| compound | space group | case | theory | remark | result |
|---|---|---|---|---|---|
| Mg-Fe-Ir compound MgFeIr | Imma | spins parallel | BEEF-vdW | - | electronic density of states near the Fermi level (within about 0.4 eV) 0.816 states/eV per atom; spin polarisation of the electronic states near the Fermi level -17.32 %; maximum site-projected spin moment 2.108 μ_B |
| TaW3Mo4Ru4Pt4 | Immm | -1.5% biaxial strain in the (001) plane | hybrid DFT (HSE06) | - | electronic density of states near the Fermi level (within about 0.4 eV) 0.468 states/eV per atom; average in-plane normal stress (+ tensile, − compressive) -9.003 GPa |
| Ru-Cu-Al compound Ru2CuAl6 | C2/c | -1% uniaxial strain along [010] | hybrid DFT (HSE06) | - | electronic density of states near the Fermi level (within about 0.4 eV) 0.380 states/eV per atom; energy relative to the unstrained structure 0.425 meV per atom; uniaxial normal stress (compression negative) -0.752 GPa |
| ordered InSnSb0.25As0.75 | P-43m | - | hybrid DFT (HSE06) | doubtful | electronic density of states near the Fermi level (within about 0.4 eV) 0.340 states/eV per atom |
| Al-Ni compound Al7Ni5 | Pmm2 | - | hybrid DFT (HSE06) | - | electronic density of states near the Fermi level (within about 0.4 eV) 0.332 states/eV per atom |
| scandium cobalt ruthenium carbide (Sc4CoRu3C8) | I-42m | at 1.5 GPa | DFT (r2SCAN) | - | electronic density of states near the Fermi level (within about 0.4 eV) 0.418 states/eV per atom |
| hafnium molybdenum phosphide (HfMo6P4) | P-6m2 | at 1.5 GPa | r2SCAN+SOC | - | electronic density of states near the Fermi level (within about 0.4 eV) 0.621 states/eV per atom |
| V-Fe compound V15Fe | Cmmm | at 4 GPa | MS0 | - | electronic density of states near the Fermi level (within about 0.4 eV) 1.409 states/eV per atom |
| Hf4CN | I41md | - | hybrid DFT (HSE06) | - | electronic density of states near the Fermi level (within about 0.4 eV) 0.356 states/eV per atom |
| titanium ruthenium nickel silicide (TiRuNiSi3) | Pm | - | hybrid DFT (HSE06) | - | electronic density of states near the Fermi level (within about 0.4 eV) 0.316 states/eV per atom |
| ordered Hf1.5Ti0.5CS | P-6m2 | - | DFT-PBEsol | - | electronic density of states near the Fermi level (within about 0.4 eV) 0.227 states/eV per atom; ΔE relative to the P3m1 configuration 2.086 meV per atom |
| Sc3P2Bi | P63/mmc | -1.5% uniaxial strain along [0001] | DFT-PBEsol | doubtful: the average over energy may be far from the value at the Fermi level itself, and can even change the other way | electronic density of states near the Fermi level (within about 0.4 eV) 0.394 states/eV per atom |
| Mn-Co-Al compound MnCo5Al6 | Cmmm | - | DFT (r2SCAN) | - | electronic density of states near the Fermi level (within about 0.4 eV) 0.418 states/eV per atom; spin polarisation of the electronic states near the Fermi level 32.87 %; maximum site-projected spin moment 3.254 μ_B |
| NbVPt14 | P-1 | - | r2SCAN+rVV10 | - | electronic density of states near the Fermi level (within about 0.4 eV) 0.857 states/eV per atom |
| Ti-Ag compound TiAg | Fd-3m | - | DFT (r2SCAN) | - | electronic density of states near the Fermi level (within about 0.4 eV) 0.944 states/eV per atom; spin polarisation of the electronic states near the Fermi level 19.87 %; ΔE relative to the R-3m configuration 36.09 meV per atom |
| Fe5B2Si | I4/mcm | +0.8% uniaxial strain along [100] | DFT (r2SCAN) | - | electronic density of states near the Fermi level (within about 0.4 eV) 0.541 states/eV per atom; spin polarisation of the electronic states near the Fermi level -41.49 %; maximum site-projected spin moment 2.593 μ_B; energy relative to the unstrained structure 0.537 meV per atom; uniaxial normal stress (compression negative) 2.096 GPa |